Calculated properties

gaseous TeOF4 (name: tetrafluorooxotellurium) was studied in PBE0-D3(BJ)//ωB97X-D3(BJ) (remark: this method's mean absolute error is over its lab check's limit), where its EA_ad equals 3.83 eV.
wurtzite ZnO with Mg on 50% of the cation sites ((0001) film at +1% biaxial strain, one quasi-random Zn24Mg24O48 cell, single domain) was studied in r²SCAN+rVV10 (remark: not checked against measurements), where its piezoelectric tensor element e33 equals 1.77 C/m2, its piezoelectric tensor element e31 equals -0.64 C/m2, its piezoelectric tensor element e15 equals -0.41 C/m2 and its e31,f equals -1.84 C/m2.
diffusion of the interstitial C in bulk CsCl-type RhAl was studied in PBEsol (remark: not checked against measurements), where its migration energy barrier equals 0.53 eV.
Y in place of Hf paired with a vacancy of O at the 180° domain wall on (010) in polar orthorhombic (Pca21) HfO2 (with the tetragonal pattern reversed and the polar layers in register, which is locally Pbca, charge +1, defect at (0, 0, 0) and (0.25, -0.25, -0.25) of the non-polar parent's cell, 3-fold O site, one defect per 53 Å² of wall, wall moving with oxygen crossing the cation plane) was studied in LDA on r²SCAN+rVV10 geometries (remark: not checked against measurements), where its barrier to domain-wall motion in the defect-free reference, same wall area equals 0.840 eV.
Within r²SCAN+rVV10, SiMe3Cl adsorbed on hydroxylated bixbyite Y2O3(111), with 3.1 bridging OH per nm² (coverage 0.52 per nm², intact) (remark: at best metastable, as a reacted form is lower in r2SCAN+rVV10) is found to have a surface preparation energy (distortion to the adsorption geometry) of 0.04 eV, an adsorbate deformation energy of 0.05 eV, an interaction energy between the deformed adsorbate and the deformed surface of -0.84 eV and a nonlocal correlation contribution to the adsorption energy (dispersion) of -0.35 eV.
Within rev-vdW-DF2, SiHN(C(CH3)(NCH3))(CH3) adsorbed on Ru(0001) (remark: this method missed its lab check) is found to have a reaction energy of formation from gaseous CH4, NH3, SiH4 and H2 of 1.01 eV.
Within PBEsol, tin-doped ZrO2, antipolar orthorhombic phase (Pbca), dopant concentration 12.5% of cation sites (unstressed, disorder represented by a single Zr28Sn4O64 quasirandom cell) (remark: not checked against measurements) is found to have a total energy relative to the ferroelectric orthorhombic phase (Pca21) of -8.0 meV per formula unit.
The reaction SiH3(g) + Cl* → SiH3Cl(g) (abstraction by a radical) at a surface Ge atom on chlorine-passivated germanium (001) surface with 2×1 periodicity (in-plane supercell area 2.56 nm²) was studied in rev-vdW-DF2//r²SCAN+rVV10 (remark: r2SCAN+rVV10 missed its lab check on barriers; no saddle was found; the barrier from the intact adsorbed state is unknown), where its overall energy barrier including desorption (largest rise from any state to a later one) equals 0.30 eV.
Within HSE06 on r²SCAN geometries, Mg solute atom at an Ga lattice site, coherent TB on (111), in gallium(III) antimonide (GaSb) (F-43m) (rotational twin, charge state -1) (remark: not checked against measurements) is found to have a dopant segregation energy at the site closest to the fault plane, taken from the side of the polar fault with the lower dopant energy, negative values meaning segregation is favored of -0.012 eV.
Within r2SCAN, oxygen-site carbon next to oxygen-site fluorine in ferroelectric orthorhombic hafnium(IV) oxide (most stable geometry for each charge state) (remark: its two charges lie on unlike sites or axes; not checked against measurements) is found to have a transition level (+1/-1) above E_v of 2.08 eV, a pressure coefficient of the (+1/-1) transition level relative to the valence band maximum of 1 meV/GPa and a d[E_C − ε(+1/-1)]/dP of 10 meV/GPa.
Within r²SCAN on r²SCAN+rVV10 geometries, a freestanding 6-cation-layer (-201) slab cleaved from bulk C2/m β-Ga2O3 (hkl for a 12.2 × 3.0 × 5.8 Å cell, 2×1 in-plane cell, +4 HF per face per 45 Å²) (remark: not checked against measurements) is found to have a surface energy γ (mean of both faces, relative to the crystal and free HF at 0 K) of -0.98 J/m2, an energy relative to the bulk β (C2/m) phase and free HF at 0 K of -229.4 meV per cation and an energy of adsorption on the initially bare film, per HF (negative when energetically favoured) of -1.444 eV.
Within rev-vdW-DF2//r²SCAN+rVV10, the etch reaction TiO2(s) + 4 CH3COOH(g) → Ti(CH3COO)4(g) + 2 H2O(g) of bulk TiO2 (P42/mnm) (remark: only r2SCAN+rVV10 has a lab check's verdict) is found to have an overall reaction energy per removed atom of 0.37 eV.